Calculated properties

formula & space group & system & theory & remark & result \\
\hline
Ru6Pt4CuNiAl4 & I4/mmm & - & PET-OMat-S (machine-learned potential) & - & bulk modulus B$_{0}$ 207 GPa \\
W$_{3}$Ni$_{2}$N & P4$_{1}$32 & N-site O, 1 out of 4 & SCAN+rVV10 & doubtful: it includes the strain energy of another functional's geometry & substitution energy -0.4 eV \\
ScNbRuRh & F-43m & (110) surface, 8.9 Å film & SevenNet-0 (machine-learned potential) & - & surface energy γ 1.3 J/m^2 \\
(101) Nb$_{5}$Se$_{4}$ surface & I4/m & d$_{slab}$ = 12.9 Å & HSEsol & - & work function φ 3.8 eV \\
CaTi2O4 & Cmcm & Sn substituting for Ti, 1 in 12 & DFT-LDA & doubtful: it includes the strain energy of another functional's geometry & substitution energy 6.0 eV \\
Cd$_{4}$Zn$_{2}$S$_{5}$Te & P1 & S-site Sb (site 5 of 5), 1 out of 10 & HSE & - & calculated highest occupied to lowest unoccupied eigenvalue gap 0.000 eV \\
KLiCu$_{2}$Cl$_{4}$ & I222 & - & GGA-PBEsol & - & calculated min. direct gap 2.936 eV \\
BaTi$_{2}$AlO$_{6}$ & Cm & neutral Ti vacancy (5-fold site), 30-site supercell & r²SCAN & - & calculated largest energy gap near the Fermi level 1.833 eV; calculated highest occupied to lowest unoccupied eigenvalue gap 0.279 eV \\
Pu$_{2}$ZnPd$_{3}$ & R$\bar{3}$m & - & DFT-LDA & - & net spin moment 1.9 μB per atom \\
(010) ordered Mg$_{0.5}$Zn$_{0.5}$O surface & Pmc2$_{1}$ & d$_{slab}$ = 16.8 Å & WC & doubtful: it includes the strain energy of another functional's geometry & surface energy γ 1.3 J/m^2 \\
Ba$_{2}$AgAuSb$_{2}$ & P$\bar{6}$m2 & Sb-site Ge (next to 3 Ag), 1 out of 8 & HSE & - & density of states within about 0.4 eV of the Fermi energy 0.193 states/eV per atom \\
NbNiSi2 & P4/nmm & - & HISS & - & calculated band gap 0.0 eV \\
Nb$_{2}$Mn$_{3}$Ge & P6$_{3}$/mmc & - & GGA-PBEsol & - & density of states within about 0.4 eV of the Fermi energy 1.071 states/eV per atom; spin polarization ratio near the Fermi energy 46.29 %; shear modulus (VRH average) 97.36 GPa; Hill Young's modulus E$_{H}$ 256.0 GPa; elastic constant C$_{11}$ 357.9 GPa; elastic constant C$_{12}$ 178.7 GPa \\
VSn$_{4}$S$_{5}$Se$_{5}$ & P3m1 & neutral interstitial Li atom, 45-site supercell & DFT-LDA & doubtful: the cells may differ in a second way, such as a distortion that only some of them made, so their differences needn't come from the stated change & total spin moment per cell 3.309 Bohr magnetons; largest on-site spin moment 1.410 Bohr magnetons \\
Mo$_{3}$Si$_{4}$Ge$_{2}$ & C2 & - & MACE-MPA-0 (machine-learned potential) & - & shear modulus (VRH average) 139.0 GPa; Hill Young's modulus E$_{H}$ 344.7 GPa; max. Γ phonon freq. (computed cell) 367.7 cm^-1; mixing energy relative to MoSi$_{2}$ and MoGe$_{2}$ in the P6222 structure 29.80 meV per atom; Poisson's ratio (Voigt–Reuss–Hill average) 0.240; longitudinal wave velocity of the polycrystalline aggregate 7.536 km/s \\
CaTi2Ga4 & I4/mmm & (100) surface, 6.8 Å film & r2SCAN+SOC & - & density of states within about 0.2 eV of the Fermi energy 0.727 states/eV per atom \\
(10$\bar{1}$0) V$_{2}$W surface & P6$_{3}$/mmc & d$_{slab}$ = 12.7 Å & HSE12 & - & density of states within about 0.2 eV of the Fermi energy 0.499 states/eV per atom \\
RhZn7 & Fm-3m & Pt substituting for Rh, 1 in 4 & r2SCAN+SOC & - & substitution energy 0.0 eV \\
ScAs (scandium monoarsenide) & P6$_{3}$/mmc & Sc-site Mg, 1 out of 16 & r²SCAN & - & a 3.868 Å; c-axis lattice parameter 12.92 Å; mean distance between the dopant and its 6 nearest neighbours 2.779 Å; relative change in mean atomic volume 0.076 % \\
FeNi$_{5}$ & Pmmm & - & EAM (force field) & - & lowest Γ-point phonon frequency excluding acoustic modes (imaginary reported as negative) 100.3 cm^-1 \\
(110) Mn$_{4}$FeNi$_{5}$ surface & C2/m & d$_{slab}$ = 7.7 Å & GGA-PBEsol & - & work function φ 4.3 eV \\
Ge$_{6}$SnSe$_{8}$ & R$\bar{3}$ & - & r2SCAN+rVV10 & - & calculated band gap 0.6 eV \\
Zr$_{8}$In$_{4}$Al$_{3}$Ga & I4/mmm & - & GGA-PBEsol & - & E$_{form}$ -0.5 eV/atom \\
Cr$_{5}$Ir & P4/mmm & - & SevenNet-l3i5 (machine-learned potential) & - & bulk modulus B$_{0}$ 195 GPa \\
GeTe & P212121 & - & HSE & - & calculated min. direct gap 1.157 eV \\
Sn4AsSeS2 & P2/m & neutral As-on-Se antisite, 32-atom cell & GGA-PBEsol & - & density of states within about 0.4 eV of the Fermi energy 0.418 states/eV per atom \\
YHBrI & P$\bar{3}$m1 & 2D form, 1 monolayer & r2SCAN+D3(BJ) & - & E$_{form}$ -1.7 eV/atom \\
Mn$_{3}$Se$_{4}$Te$_{2}$ & P3m1 & - & HSE & - & largest on-site spin moment 3.891 Bohr magnetons \\
Y$_{3}$ScO & R$\bar{3}$m & - & OFR2 & - & density of states within about 0.4 eV of the Fermi energy 1.227 states/eV per atom \\
Ge11Si & P-4m2 & neutral Si-on-Ge antisite (site 3 of 6), 24-atom cell & r²SCAN & - & mean radial displacement of the defect's first coordination shell (positive outward) -0.037 Å; maximum displacement of a host atom from its unrelaxed position 0.038 Å \\
TiWMoAl$_{9}$ & Fmm2 & neutral Al vacancy (next to 8 Al, 2 Mo and 2 W), 36-site supercell & r²SCAN & - & mean radial displacement of the defect's first coordination shell (positive outward) -0.049 Å; maximum displacement of a host atom from its unrelaxed position 0.188 Å \\
ordered Ga$_{0.5}$Al$_{0.5}$Sb & P$\bar{4}$m2 & Ga-site Sn (site 1 of 2), 1 out of 6 & HSE & - & calculated largest energy gap near the Fermi level 0.818 eV; calculated highest occupied to lowest unoccupied eigenvalue gap 0.000 eV \\